r2SCAN run on InAl5As3Sb3 (P3m1) finished: mean electron mass = 0.12 m_e
rVV10 run on AtBr2F (Cmc2_1, orthorhombic) finished: mean electron mass = 1.03 m_e
PBEsol run on Zr2N2O (I4/mmm), +1% biaxial strain in the (100) plane (remark: doubtful) finished: mean electron mass = 0.33 m_e
HSE06 run on K2AgAuSe2 (C2/m, monoclinic) (remark: doubtful: the result may have an error that comes from the set-up or the analysis) finished: mean electron mass = 0.60 m_e
BEEF-vdW run on AlGeTaO6 (P4_2nm, tetragonal), +3% uniaxial deformation along [001] finished: mean electron mass = 0.74 m_e
SOGGA run on SiS2 (C2/m, monoclinic) (remark: doubtful) finished: mean electron mass = 0.67 m_e
AM05 run on cassiterite (SnO2), +3% (100) biaxial strain, out-of-plane dimension fixed (remark: doubtful: the gap is so narrow that the bands may be inverted) finished: mean electron mass = 0.14 m_e; vs observed: unstrained SnO2 (P42/mnm): electron mass = 0.3 m_e (density-of-states)
LDA run on C2H4N4 (P2_1/c, monoclinic), at 0.5 GPa finished: mean electron mass = 1.18 m_e
AK13 run on InAlP2 (P3m1) (remark: doubtful) finished: mean electron mass = 0.52 m_e
rVV10 run on C16H6S6 (C2/c, monoclinic), at 0.5 GPa finished: mean electron mass = 2.62 m_e
rVV10 run on CS2 (Pbcn, orthorhombic) (remark: doubtful) finished: mean electron mass = 1.24 m_e
r2SCAN+D3(BJ) run on As2SSe2 (R-3m, rhombohedral), +2.4% uniaxial deformation along [11-20] finished: mean electron mass = 0.15 m_e
PBEsol run on KAlSe2 (I4/mcm, tetragonal), (001) plane strained biaxially by -1.2% finished: mean electron mass = 0.21 m_e
r2SCAN run on MoWN4 (P-6m2, hexagonal), (11-20) plane strained biaxially by +3% (remark: doubtful: two programs disagree under PBEsol) finished: mean electron mass = 0.48 m_e
EV93 run on BaSrRhH5 (Imm2, orthorhombic), -1.2% uniaxial deformation along [100] (remark: doubtful) finished: mean electron mass = 0.77 m_e
PBEsol run on ScZn2SbO6 (R3, rhombohedral) finished: mean electron mass = 0.31 m_e
vdW-DF-C09 run on As3N5 (C2/c, monoclinic) finished: mean electron mass = 0.39 m_e
r2SCAN run on ScAgSe2 (P-3m1, trigonal) finished: mean electron mass = 0.57 m_e
r2SCAN run on LuInO3 (R3c) finished: mean electron mass = 0.33 m_e
PBEsol run on Cs3Cl2Br (P-6m2), +1.6% uniaxial strain along [0001], other dimensions held finished: mean electron mass = 0.40 m_e
BEEF-vdW run on Pb7SSe4Te2 (R-3m) (remark: doubtful) finished: mean electron mass = 0.14 m_e
TASK run on Lu2ZnPtO6 (C2/m, monoclinic) (remark: doubtful) finished: mean electron mass = 1.96 m_e
r2SCAN+rVV10 run on C6Cl4O2 (P21/c), -0.75% biaxial strain in the (001) plane (remark: doubtful) finished: mean electron mass = 3.44 m_e
r2SCAN run on MgMn2Zn3S2Se4 (Cm), on the lattice of MgZn3Cd2S2Se4 finished: mean electron mass = 0.15 m_e